Formula, Space group, System, Functional, Remark, Result
Li1 N8 Ti6, No. 225, -, r2SCAN meta-GGA, -, calculated band gap 0.0 eV
N2 Y1 Zr1, No. 166, -, r2SCAN meta-GGA, -, ρ 6.58 g/cm³; decomposition energy (negative if stable) -8 meV/atom; DOS at E_F 0.23 per eV per atom
Al1 C1 Ti2, No. 166, -, r2SCAN meta-GGA, -, maximum local magnetic moment 0.38 Bohr magnetons; J_s 0.00 T; magnitude of the spin polarization at the Fermi level 0.00 %; ferromagnetic stabilization energy relative to the lowest competing magnetic order -6 meV per magnetic atom
Ge1 Pa1 Tc1, No. 62, -, anisotropic Eliashberg theory in PBEsol, -, superconducting critical temperature T_c (anisotropic Migdal–Eliashberg) 0.3 K
P8 Pd5 S2, No. 14, -, r²SCAN+rVV10, -, incompressibility 94 GPa
Al1 Mg1 Y1, No. 194, "gap: HSE06, wavelength: 365, period: 100, width: 30, height: 150", "Meep, on PBEsol", -, polarization extinction ratio (PER) of the wire grid at 365 nm 31.5 dB; 365 nm transmittance as a wire-grid polarizer 68 %
Cu3Al, I4/mmm, (111) surface, DFT (PBEsol), -, work function Φ 4.7 eV
Ge1 Si5, No. 55, -, r2SCAN meta-GGA, -, heat of formation 0.0 eV/atom
Mo1 O11 Sn4, No. 2, -, r2SCAN meta-GGA, -, heat of formation -1.9 eV/atom
LiPd4O5, P42/m, -, r2SCAN meta-GGA, -, ρ 7.16 g/cm³; cohesive energy of the solid 4.06 eV/atom
Zr3Al3C5, P63/mmc, -, "r²SCAN, with independent particles", -, extinction coefficient κ of the film at a wavelength of 248 nm 1.53; film refractive index at 248 nm 2.82
ordered Mg0.75Zn2.25As2, No. 24, -, r²SCAN+rVV10, -, incompressibility 64 GPa
Ba1 In1 O3, No. 221, -, r2SCAN meta-GGA, -, heat of formation -2.0 eV/atom
Mg1 Mn1 S2, No. 115, temperature: 300, HSE06 hybrid DFT, -, "4-phonon scattering normalised by total scattering for heat-transporting modes at 300 K (phonon Boltzmann equation, HSE06 hybrid DFT) 12.0 %; phonon mean free path at 50% cumulative lattice thermal conductivity at 300 K (BTE, HSE06) 79.9 nm"
Mg6 O7 V1, No. 148, start: HSE06, DFT (HSE06), -, energy gap E_g of the HSE06 starting point for one-shot GW 3.31 eV
Sc5 Se4, No. 166, (01-12) surface, DFT (PBEsol), -, surface formation energy 1.0 J/m²
Bi2 Nb3 Te5, No. 160, -, r²SCAN's bands fitted to HSE06's (with spin-orbit coupling), -, SOC-included HSE06 gap of the input bands 0.76 eV
IrTe3, Pca21, "gap: HSE06, wavelength: 365, period: 100, width: 30, height: 150", "r²SCAN+rVV10, with independent particles", -, film refractive index at 365 nm 3.48; extinction coefficient κ of the film at a wavelength of 365 nm 2.87
F1 La1 N2 Si1, No. 20, -, r²SCANh, without LO-TO splitting, maximum zone-center phonon frequency (no LO-TO splitting) 908 cm-1
Na2LiMg2In3, P-4m2, (001) surface, r2SCAN meta-GGA, -, surface formation energy 0.5 J/m²
Al3 B8 Co10, No. 71, -, r2SCAN meta-GGA, -, maximum local magnetic moment 0.81 Bohr magnetons; J_s 0.00 T; magnitude of the spin polarization at the Fermi level 0.00 %; ferromagnetic stabilization energy relative to the lowest competing magnetic order -17 meV per magnetic atom
C1 O4 Si1, No. 82, -, rev-vdW-DF2, -, heat of formation -1.9 eV/atom
Be2 C5 Ta4, No. 164, -, r2SCAN meta-GGA, -, "lowest principal value of ρ_e-ph at 300 K from the r2SCAN functional 24.84 micro-ohm cm; maximum-to-minimum directional resistivity ratio from the r²SCAN functional 3.43; r2SCAN electron-phonon resistivity at 77 K in the Ziman approximation 4.78 micro-ohm cm; phonon-limited temperature coefficient of resistivity α (r2SCAN, 300 K) 0.403 % per K; Drude momentum relaxation time at T = 300 K calculated with r²SCAN 5.8 fs; plasma energy ħω_p (r2SCAN) 5.10 eV"
In4 Mn1 O8 Zn1, No. 216, "temperature: 300, grain: 50", r²SCAN+U, -, "4-phonon to total scattering rate ratio τ_4ph⁻¹/τ_tot⁻¹ for heat-carrying modes (phonon BTE, r2SCAN+U, 300 K) 4.7 %; Λ_50 (r2SCAN+U phonon BTE, 300 K) 118.4 nm; ratio of polycrystalline (50 nm grains) to single-crystal lattice thermal conductivity at 300 K in r2SCAN+U 35 %"
Ag1 Li3 Nb4 O12, No. 204, (321) surface, r2SCAN meta-GGA, -, surface formation energy 1.1 J/m²
InAl4Sb5, I-4, -, DD-RSH-CAM with spin-orbit coupling, -, "calculated bandgap difference (lowest direct − fundamental, DD-RSH-CAM) 0.26 eV"
Ba1 O6 V2, No. 68, -, r²SCAN+rVV10, -, ρ 4.25 g/cm³; decomposition energy (negative if stable) 54 meV/atom; cohesive energy of the solid 6.06 eV/atom
Ge4 Te5 Zn1, No. 156, -, a fit to the RPA's screening (on r²SCAN's bands), -, range-separation parameter 1.18 Å⁻¹
N1 Zr1, No. 166, spin-orbit: if heavy, anisotropic Eliashberg theory in r²SCAN, -, "T_c (anisotropic Eliashberg, r2SCAN, any SOC correction included) 7.1 K"
Al2 Be1 S4, No. 227, temperature: 300, r2SCAN meta-GGA, -, "maximum directional lattice thermal conductivity at 300 K from the Boltzmann transport equation with r2SCAN 14.25 W m-1 K-1; average lattice thermal conductivity κ_L at 300 K without isotope scattering (Boltzmann transport equation, r2SCAN) 14.44 W m-1 K-1; four-phonon (4ph) share of scattering among the phonons responsible for heat transport at 300 K from the Peierls–Boltzmann equation in r2SCAN 4.0 %; phonon mean free path at which the normalized cumulative κ_L reaches 0.5 (BTE with r2SCAN, T = 300 K) 49.5 nm; lattice contribution to the thermal conductivity along a at 300 K (Boltzmann transport, r2SCAN functional) 14.25 W m-1 K-1; b-axis lattice thermal conductivity at 300 K from the Boltzmann transport equation with r2SCAN 14.25 W m-1 K-1"
Nb3 O8 V3, No. 11, -, r²SCAN+U, -, ρ 5.93 g/cm³
NaAu, Fm-3m, (331) surface, r2SCAN meta-GGA, -, work function Φ 2.6 eV